Calculations on orthorhombic N4 Nb3 Ta1 in Imm2 with PET-MAD-S 1.6 (machine-learned potential) yield a bulk modulus of 239 GPa.

With MACE-MPA-0 (machine-learned potential), we obtain for ScMnAu4 in C2/m a bulk modulus of 121 GPa.

With SevenNet-l3i5 (machine-learned potential), we obtain for tetragonal La1 Nb1 O8 Si2 in I-4m2 a bulk modulus of 165 GPa.

With PBEsol, we obtain for ScInO3 in R3c a bulk modulus of 180 GPa.

With PBEsol, we obtain for monoclinic Lu4 O5 S1 in C2 a bulk modulus of 115 GPa.

With PET-OMAD-S (machine-learned potential), we obtain for orthorhombic As1 Nb2 P1 in Imm2 a bulk modulus of 167 GPa.

Calculations on cubic Cs3 H4 Rb1 in Pm-3m with PBEsol yield a bulk modulus of 11 GPa.

Calculations on monoclinic Cd1 Pb3 S6 Sn2 in Pm with PET-MAD-S 1.6 (machine-learned potential) yield a bulk modulus of 43 GPa.

With PBEsol, we obtain for tetragonal As1 Ga2 N1 in P-4m2 a bulk modulus of 108 GPa.

With PET-OMat-S (machine-learned potential), we obtain for monoclinic As4 Nb2 P3 Sb1 Ta2 in Cm a bulk modulus of 121 GPa.

Calculations on orthorhombic C2 N1 Ti3 in Immm with PET-OMAD-S (machine-learned potential) yield a bulk modulus of 259 GPa.

Calculations on orthorhombic Bi1 Sb1 Te3 in Immm with MACE-MPA-0 (machine-learned potential) (remark: doubtful: it relaxed to a cell whose proportions differ from the given one's by over 8%) yield a bulk modulus of 37 GPa.